Computed values

* Mo(CO)₆ adsorbed on Mo(110) with an O precoverage of 11.4 nm⁻², in-plane cell area 1.75 nm²: rev-vdW-DF2 (remark: the layer rearranges into a higher form than its reference, and a lower one may exist; the layer has a lower arrangement that the search missed) net Bader charge of the adsorbate -2.06 e, adsorbate-induced work function change -0.10 eV, upper end of the adsorbate's harmonic vibrational spectrum 2054 cm⁻¹
* the Σ3 (111)[1-10] symmetric tilt grain boundary in CsCl-type IrAl, pulled along its normal at 0 K with the lateral lattice held, 32-site bicrystal 4.2 Å across at its narrowest with boundaries 14 Å apart, 450 eV cutoff, strain counted from the clean bicrystal's length, tension positive: r2SCAN stress along the loading direction at 0% strain -0.1 GPa, stress along the loading direction at 3% strain 10.0 GPa, stress along the loading direction at 6% strain 17.4 GPa, stress along the loading direction at 9% strain 22.9 GPa, stress along the loading direction at 12% strain 26.8 GPa, stress along the loading direction at 15% strain 29.2 GPa
* gas-phase reaction Fe(tfac)2 → Fe(tfac) + tfac, tfac: trifluoroacetylacetonato: r²SCAN-D4//PBE0-D3(BJ) (remark: not checked against measurements; a ground state's spin is unsure) bond dissociation enthalpy at 298 K 507.6 kJ mol⁻¹
* Mo_n (n = 4) on an α-cristobalite SiO₂(101) slab carrying 4.9 surface Si-CH₃ units per nm², lowest-energy isomer identified, without surface reaction: HSE06+D3(BJ)//r²SCAN+rVV10 (remark: the same calculation in r2SCAN+rVV10 missed its lab check; rests on an intact structure that is metastable against reacting with the surface) average adatom–adatom binding energy per atom of the cluster, isolated-adatom reference (positive = attractive) 1.66 eV, fragmentation energy into adsorbed clusters of 2 and 2 atoms 2.01 eV
* the aqueous cleavage of the Si-N bond of Si(NH2)3-NHSiH3 (a cluster model of silicon nitride) by two HF, 3 further explicit waters, etchant at 1 mol/L, its parts already together, associative path: B3LYP-D4/C-PCM (remark: this method missed its lab check; probably overstates the barrier, as another protonated group would leave first; ωB97M-V's Si-N barriers are far below those from measured etch rates) Gibbs free energy at 25 °C of the upper point relative to the lower point (points taken from the ωB97M-V barrier) 41.3 kJ mol⁻¹
* sinoite (Si₂N₂O), substitutional Fe impurity at the Si site, charge 0, spin 2, about C1 symmetry, nucleus: Si with 1 O at 1.62 Å and 3 N at 1.72 to 1.73 Å, 3.14 Å from the atom with the most spin: HSE06 (remark: the isotropic part lacks core polarization) weakest principal silicon-29 hyperfine coupling -3.53 MHz, median-magnitude eigenvalue of A(²⁹Si) -3.77 MHz, largest-magnitude principal value of the ²⁹Si hyperfine tensor -5.72 MHz
* peroxo species hosting self-trapped holes (charge state +2) in amorphous In-Ga-Zn-O (cation composition 1:3:6), on atoms within a few Å of an O site at the top of the valence band, originally bonded to Ga at 1.86 Å, Zn at 1.92 Å, In at 2.11 Å, Fermi level at the conduction band minimum, against the perfect film: HISS (remark: a learned potential made the glass; not checked against measurements, and a related check on crystals missed; one site in one model) E_f (q = +2) 5.45 eV
* hydroxylated MgO(111), with 13.1 bridging OH per nm², surface Mg atom (bonded to 5 O; 1.1 Å below the adsorbate-free surface's top heavy atom; one of 3 alike) beside the adsorbed product of the step OH* + EtSH → SEt* + H2O, coverage 1.09 per nm²: r²SCAN on r²SCAN+rVV10 geometries (remark: the product may have lower forms) ground-state QTAIM charge of Mg 1.66 e, Bader charge on core-ionised Mg, counting the hole's positive charge 2.25 e, range (max − min) of Mg 2p3/2 shifts over like atoms in the initial-state approximation 0.14 eV
* cubic ReAl₁₂ in Im-3, crystal structure from r2SCAN: r²SCAN + SOC ⟨v_F⟩ 7.70 ×10⁵ m/s
* (110) surface of germanium with every outermost atom terminated by a single hydrogen atom, etch step (*Ge)(*GeH)2GeH + HCl(g) → (*Ge)(*GeH)2GeCl + H2(g) (HCl replacing H), simulation cell of 1.36 nm²: r²SCAN+rVV10 (remark: this method missed its lab check on barriers) reaction barrier measured from the adsorbed initial state 1.31 eV, transition-state energy relative to the separated reactants 1.16 eV
* Si(111), with one H on each top Si atom, ordered monolayer of the alkene C14H25F3 (Si-H* + R-CH=CH2 → Si-CH2CH2R*, R = 12,12,12-trifluorododecyl): r²SCAN+rVV10 on rev-vdW-DF2 geometries (remark: this kind of calculation missed its lab check) energetically most favourable coverage on a per-molecule basis, of 3.13 and 3.91 3.91 molecules/nm²
* the gas-phase reaction Zr(tBu)(NMe2)3 → Zr(NMe2)3 + tBu: a collision-limit estimate on PBE0-D3(BJ) (remark: not checked against measurements) log₁₀ of the upper-bound high-pressure-limit rate coefficient in s⁻¹ at 200 °C -6.3, log₁₀ of the upper-bound high-pressure-limit rate coefficient in s⁻¹ at 300 °C -1.7, log₁₀ of the upper-bound high-pressure-limit rate coefficient in s⁻¹ at 400 °C 1.6
* bond scission of adsorbed CH₃NCH that gives CH₂NCH* and H* on iridium (111): RPBE//rev-vdW-DF2 (remark: not checked against measurements) ΔE_rxn (species adsorbed separately) 0.32 eV
* amorphous Si₃N₄ surface with 4.3 NH₂ nm⁻² and 4.3 NH nm⁻², reaction [C4H10O3Si]H* + RuO4 → [C4H10O3Si]ORuO2(OH)* at a full inhibitor layer of butyltrihydroxysilane (bound by Si(nBu)(OH)3 + NH2* → SiC4H11O3* + NH3; 3.4 per nm²), less one molecule per cell,, A = 1.16 nm² per cell: r²SCAN+rVV10 (remark: not checked against measurements; its edge-sharing tetrahedra may be unusually reactive; one patch of a glass that a learned potential made; the reference layer relaxed to a lower form; the slab has a lower form) transition-state energy relative to the separated reactants 0.50 eV, energy barrier with respect to the adsorbed state 1.34 eV, energy of the adsorbed products relative to the separated reactants -1.10 eV
* monoclinic InGaZnO₄ in P2/m, O self-interstitial, row-ordered Ga/Zn, charge state 0, at the O site coordinated to 1 Ga (1.94 Å) and 3 In (2.21–2.23 Å): r2SCAN average Bader charge of 2 In atoms 3.0 Å from the defect center 1.94 e, average Bader charge of 2 O atoms 3.1 Å from the defect center -1.28 e, average Bader charge of 2 Zn atoms 3.1 Å from the defect center 1.33 e, Bader charge of one O atom 3.4 Å from the defect center -1.30 e, Bader charge of one O atom 3.8 Å from the defect center -1.31 e, Bader charge of one O atom 3.9 Å from the defect center -1.30 e
* amorphous In-Ga-Zn oxide (In:Ga:Zn = 3:1:1), O atom (bonded to 2 In, 1 Ga and 1 Zn at 1.89 to 2.39 Å), defect-free, quenched sample 1: r²SCAN with semicore states (remark: such values missed their lab check; a learned potential made the glass) ¹⁷O QCC (C_Q) -3.44 MHz
* amorphous indium gallium oxide with an atomic In:Ga ratio of 2:1, O atom (bonded to 3 In and 1 Ga; 3.35 Å from the defect) at an O vacancy (charge +2; the missing O was bonded to 3 In and 1 Ga; nearest metals In at 2.1 Å, Ga at 2.1 Å, In at 2.4 Å, In at 2.7 Å and Ga at 3.1 Å): HSE06 on r²SCAN geometries (remark: such values missed their lab check; a learned potential made the glass) ¹⁷O QCC (C_Q) -3.11 MHz
* reaction C2* → 2 C* on Si-terminated IrSi(011) (axes b < a < c): r²SCAN+rVV10//rev-vdW-DF2 (remark: not checked against measurements) ΔE_rxn (species adsorbed separately) 1.22 eV
* amorphous indium gallium oxide with an atomic In:Ga ratio of 1:1, O atom (bonded to 1 In and 2 Ga; 3.66 Å from the defect) at interstitial H (charge -1; as H on metal; nearest metals In at 1.8 Å, Ga at 2.3 Å, Ga at 2.9 Å, In at 3.0 Å and Ga at 3.2 Å): r2SCAN (remark: such values missed their lab check; a learned potential made the glass; usually not the lowest form at this charge) ¹⁷O QCC (C_Q) 5.25 MHz, η_Q 0.33
* O_i defect in amorphous In-Ga-Zn oxide, cation ratio In:Ga:Zn = 10:1:1, site relaxing to an O–O peroxide dimer in the 0 charge state, with neighbors Zn at 2.00 Å and In at 2.14 Å on one end, two In at 2.17 and 2.41 Å on the other: HISS (remark: a learned potential made the glass; not checked against measurements, and a related check on crystals missed; a single hole may be bound too weakly; one site in one model; a lower form of another sort isn't counted) effective two-electron correlation energy (U_eff) -0.56 eV
* a free-standing (101) film of 8 cation layers cut from polar orthorhombic (Pca21) HfO2, polar axis c, 1×2 cell, with 1 × (F⁻ added on the positive face and O replaced by F on the negative face) per 73 Å² cell: r²SCAN+rVV10 (remark: not checked against measurements; includes the effect of the field from its faces' net charge) excess normal force per unit width per face along the 5.01 Å cell edge (positive in tension) -1.37 N/m, surface excess stress per side of the slab, at right angles to the 5.01 Å cell axis (negative if compressive) 3.63 N/m, abs. excess shear stress (per face, along the 5.01 Å cell axis) 0.34 N/m
* WRh3 in P63/mmc, r2SCAN structure: HSE06 ballistic conductance per unit area across the (0001) plane 0.757 ×10¹⁵ S/m², ballistic conductance per unit area across the (10-10) plane 0.580 ×10¹⁵ S/m², ballistic conductance per unit area across the (11-20) plane 0.571 ×10¹⁵ S/m², ballistic conductance per unit area across the (10-11) plane 0.742 ×10¹⁵ S/m²
* H-precovered 4H-SiC(0001) surface with bilayer steps, bare only where the reaction needs open sites, reaction BH2* → BH* + H* (decomposition of an adsorbed fragment; the group's H moves to a surface C atom that is two bonds from its site) at two neighbouring atoms of a step's edge (C-BH2 and bare C), A = 2.62 nm² per surface cell: RPBE//r²SCAN+rVV10 (remark: r2SCAN+rVV10 missed its lab check on barriers) ΔE‡ 0.75 eV
* an adlayer of NO on Si-terminated tetragonal WSi2(112), 1.24 nm² cell: optB88-vdW//rev-vdW-DF2 (remark: not checked against measurements; the surface itself rearranges; lies above a mixture of thinner and denser layers in rev-vdW-DF2) average binding energy per adsorbate at 8.0 per nm², with negative meaning bound -2.46 eV